Simulation summary

F-43m AlSb(100) on P-4m2 CdZnTe2(001) [zincblende (100)], fit 4 / r²SCAN+rVV10 (remark: not checked against measurements) / band offset VBM(AlSb) − VBM(CdZnTe<sub>2</sub>): 0.00 eV / band offset CBM(AlSb) − CBM(CdZnTe<sub>2</sub>): 0.13 eV
LaCuO<sub>2</sub>(01-12)/Sr<sub>2</sub>TiO<sub>4</sub>(001) interface / r²SCAN+rVV10 with HSE06 band edges / band offset VBM(LaCuO<sub>2</sub>) − VBM(Sr<sub>2</sub>TiO<sub>4</sub>): 0.64 eV / band offset CBM(LaCuO<sub>2</sub>) − CBM(Sr<sub>2</sub>TiO<sub>4</sub>): 0.93 eV
I4/mmm Sr2ZnN2(001) on Fd-3m Si(100) / r²SCAN+rVV10 with HSE06 band edges / band offset VBM(Sr<sub>2</sub>ZnN<sub>2</sub>) − VBM(Si): -0.14 eV / band offset CBM(Sr<sub>2</sub>ZnN<sub>2</sub>) − CBM(Si): 0.36 eV
P2/c ScTaO4(110) on Ia-3 Dy2O3(110) / r²SCAN+rVV10 with HSE06 band edges (remark: 4f levels left out) / band offset VBM(ScTaO<sub>4</sub>) − VBM(Dy<sub>2</sub>O<sub>3</sub>): -0.20 eV / band offset CBM(ScTaO<sub>4</sub>) − CBM(Dy<sub>2</sub>O<sub>3</sub>): 0.10 eV
Ba<sub>2</sub>ZnBi<sub>2</sub>(010)/CuGaSe<sub>2</sub>(101) interface / r²SCAN+rVV10 with HSE06 band edges / band offset VBM(Ba<sub>2</sub>ZnBi<sub>2</sub>) − VBM(CuGaSe<sub>2</sub>): 1.19 eV / band offset CBM(Ba<sub>2</sub>ZnBi<sub>2</sub>) − CBM(CuGaSe<sub>2</sub>): -0.14 eV
monoclinic Al<sub>2</sub>O<sub>3</sub>(100)/La<sub>2</sub>Si<sub>2</sub>O<sub>7</sub>(001) interface / r²SCAN+rVV10 with HSE06 band edges / band offset VBM(Al<sub>2</sub>O<sub>3</sub>) − VBM(La<sub>2</sub>Si<sub>2</sub>O<sub>7</sub>): 0.33 eV / band offset CBM(Al<sub>2</sub>O<sub>3</sub>) − CBM(La<sub>2</sub>Si<sub>2</sub>O<sub>7</sub>): 0.02 eV
InGaP<sub>2</sub>(100) [zincblende (110)]/Ge(110) interface / HSE06 (remark: not checked against measurements) / band offset VBM(InGaP<sub>2</sub>) − VBM(Ge): -0.92 eV / band offset CBM(InGaP<sub>2</sub>) − CBM(Ge): 0.16 eV
HgCdTe<sub>2</sub>(100) [zincblende (110)]/ZnSnSb<sub>2</sub>(110) interface, fit 2 / r²SCAN+rVV10 (remark: not checked against measurements) / band offset VBM(HgCdTe<sub>2</sub>) − VBM(ZnSnSb<sub>2</sub>): -0.52 eV / band offset CBM(HgCdTe<sub>2</sub>) − CBM(ZnSnSb<sub>2</sub>): -0.53 eV